Simulation summary

* DyRu2CP (space group Cmcm): r2SCAN E<sub>form</sub> -0.80 eV atom⁻¹
* tetragonal BaPdAl (space group I4<sub>1</sub>md, no. 109): r2SCAN E<sub>form</sub> -0.52 eV atom⁻¹
* Y2Mg2Nb3B12 (space group P-6m2): r2SCAN E<sub>form</sub> -0.65 eV atom⁻¹
* CaPd2Sb (space group Fm-3m): r2SCAN E<sub>form</sub> -0.73 eV atom⁻¹
* monoclinic CsCuAu<sub>2</sub>S<sub>2</sub> (space group C2/m, no. 12): r2SCAN+rVV10 E<sub>form</sub> -0.36 eV atom⁻¹
* cubic Na<sub>2</sub>NiH<sub>6</sub> (space group Fm-3m, no. 225): r2SCAN E<sub>form</sub> -0.25 eV atom⁻¹
* orthorhombic ZrTiPd<sub>2</sub> (space group Pmmn, no. 59), non-spin-polarized: r2SCAN E<sub>form</sub> -0.57 eV atom⁻¹
* Bi2ZnF8 (space group C2/m): r2SCAN E<sub>form</sub> -2.58 eV atom⁻¹
* NaZrAsCl (space group P4/mmm): r2SCAN+rVV10 E<sub>form</sub> -1.38 eV atom⁻¹
* tetragonal Sc<sub>2</sub>MgZrSb<sub>4</sub> (space group I4/mmm, no. 139): r2SCAN E<sub>form</sub> -0.82 eV atom⁻¹
* orthorhombic Pb<sub>6</sub>O(BO<sub>3</sub>)<sub>3</sub>Br (space group Pbcm, no. 57): r2SCAN E<sub>form</sub> -1.80 eV atom⁻¹
* A15 Nb<sub>3</sub>Rh: r2SCAN+rVV10 E<sub>form</sub> -0.31 eV atom⁻¹
* Ba2CuO2I (space group R-3m): r2SCAN+rVV10 E<sub>form</sub> -2.16 eV atom⁻¹
* tetragonal LuPd<sub>2</sub>Si<sub>2</sub> (space group I4/mmm, no. 139): r2SCAN E<sub>form</sub> -0.91 eV atom⁻¹
* rock-salt AgCl (space group Fm-3m): r2SCAN+rVV10 E<sub>form</sub> -0.67 eV atom⁻¹; vs experiment: formation enthalpy -127 kJ/mol (298 K)
* tetragonal YTh<sub>3</sub>O<sub>4</sub>Te<sub>4</sub> (space group P4mm, no. 99), non-spin-polarized: r2SCAN E<sub>form</sub> -2.81 eV atom⁻¹
* orthorhombic Ba<sub>2</sub>CrO<sub>4</sub> (space group Pnma, no. 62): r2SCAN+U E<sub>form</sub> -2.77 eV atom⁻¹
* monoclinic YNbN<sub>2</sub> (space group Cm, no. 8): PBE E<sub>form</sub> -1.37 eV atom⁻¹
* SrAlH4I (space group P4/n): r2SCAN+rVV10 E<sub>form</sub> -0.59 eV atom⁻¹
* tetragonal Sc<sub>2</sub>Rh<sub>3</sub>Pb (space group P4/mmm, no. 123): r2SCAN+rVV10 E<sub>form</sub> -0.71 eV atom⁻¹
* tetragonal TmCuAs<sub>2</sub> (space group I4/mmm, no. 139): r2SCAN E<sub>form</sub> -0.89 eV atom⁻¹
* tetragonal RaIr<sub>2</sub>Si<sub>2</sub> (space group I4/mmm, no. 139): r2SCAN E<sub>form</sub> -0.82 eV atom⁻¹
* trigonal Mn<sub>2</sub>TeI<sub>2</sub> (space group P-3m1, no. 164): r2SCAN+rVV10 E<sub>form</sub> -0.41 eV atom⁻¹
* HfAsTe (space group Immm): r2SCAN+rVV10 E<sub>form</sub> -0.93 eV atom⁻¹
* WAlB (space group Cmcm): r2SCAN E<sub>form</sub> -0.33 eV atom⁻¹
* trigonal KPa<sub>2</sub>As<sub>3</sub> (space group P-3m1, no. 164): PBE E<sub>form</sub> -0.88 eV atom⁻¹
* cubic LiCaPtSb (space group F-43m, no. 216): r2SCAN E<sub>form</sub> -0.85 eV atom⁻¹
* trigonal CsInMo<sub>2</sub>O<sub>8</sub> (space group P-3m1, no. 164): r2SCAN E<sub>form</sub> -2.15 eV atom⁻¹
* rhombohedral Y<sub>2</sub>CI<sub>2</sub> (space group R-3m, no. 166): optB86b-vdW E<sub>form</sub> -1.08 eV atom⁻¹
* Ca2AsBr (space group I41/amd): r2SCAN E<sub>form</sub> -1.80 eV atom⁻¹
* orthorhombic SrNiGe (space group Pnma, no. 62): r2SCAN E<sub>form</sub> -0.55 eV atom⁻¹
* orthorhombic BaPbTi<sub>2</sub>O<sub>6</sub> (space group Amm2, no. 38): r2SCAN+rVV10 E<sub>form</sub> -3.04 eV atom⁻¹